First-principles data

Task: estimate the r2SCAN result for Hf₃ZrN₄ [R-3m].
Answer: √⟨v_F²⟩ 9.82 10⁵ m/s, plasma energy along the a direction 8.18 eV, plasma frequency along the b axis 8.18 eV and intraband plasma frequency for c-axis polarisation 7.62 eV

Task: estimate the r2SCAN result for Cu₃Ag [P4/nmm].
Answer: √⟨v_F²⟩ 11.39 10⁵ m/s, plasma energy along the a direction 8.73 eV, plasma frequency along the b axis 8.73 eV and intraband plasma frequency for c-axis polarisation 8.38 eV

Task: estimate the r2SCAN result for YAl₂Ge₂ [P-3m1].
Answer: √⟨v_F²⟩ 8.11 10⁵ m/s, plasma energy along the a direction 5.78 eV, plasma frequency along the b axis 5.78 eV and intraband plasma frequency for c-axis polarisation 1.81 eV

Task: estimate the r2SCAN result for Ac₄GeSe₃ [R-3m].
Answer: √⟨v_F²⟩ 6.31 10⁵ m/s, plasma energy along the a direction 3.14 eV, plasma frequency along the b axis 3.14 eV and intraband plasma frequency for c-axis polarisation 2.86 eV

Task: estimate the r2SCAN result for Y₂Ga₃ [Cmcm].
Answer: √⟨v_F²⟩ 4.59 10⁵ m/s, plasma energy along the a direction 3.16 eV, plasma frequency along the b axis 1.99 eV and intraband plasma frequency for c-axis polarisation 3.93 eV

Q: What does r2SCAN give for BaOsSi [P4/nmm]?
A: The √⟨v_F²⟩ is 3.24 10⁵ m/s, the plasma energy along the a direction is 2.69 eV, the plasma frequency along the b axis is 2.69 eV and the intraband plasma frequency for c-axis polarisation is 1.07 eV.

Task: estimate the r2SCAN result for tetragonal Nb₅Ge₃.
Answer: √⟨v_F²⟩ 3.33 10⁵ m/s, plasma energy along the a direction 2.84 eV, plasma frequency along the b axis 2.84 eV and intraband plasma frequency for c-axis polarisation 2.75 eV

Task: estimate the r2SCAN result for Y₅BeS₄ [I4/m].
Answer: √⟨v_F²⟩ 4.28 10⁵ m/s, plasma energy along the a direction 2.54 eV, plasma frequency along the b axis 2.54 eV and intraband plasma frequency for c-axis polarisation 2.72 eV

Task: estimate the r2SCAN result for MoSn₂ [P6₂22].
Answer: √⟨v_F²⟩ 3.40 10⁵ m/s, plasma energy along the a direction 2.78 eV, plasma frequency along the b axis 2.78 eV and intraband plasma frequency for c-axis polarisation 1.57 eV

Task: estimate the r2SCAN result for Li6MgPb2 [P-3m1].
Answer: √⟨v_F²⟩ 6.32 10⁵ m/s, plasma energy along the a direction 3.35 eV, plasma frequency along the b axis 3.35 eV and intraband plasma frequency for c-axis polarisation 2.63 eV

Q: What does r2SCAN give for Mg₂InN [P6₃/mmc]?
A: The √⟨v_F²⟩ is 7.74 10⁵ m/s, the plasma energy along the a direction is 5.80 eV, the plasma frequency along the b axis is 5.80 eV and the intraband plasma frequency for c-axis polarisation is 2.04 eV.

Task: estimate the r2SCAN result for SrSi2 [P-3m1].
Answer: √⟨v_F²⟩ 6.82 10⁵ m/s, plasma energy along the a direction 3.22 eV, plasma frequency along the b axis 3.22 eV and intraband plasma frequency for c-axis polarisation 2.46 eV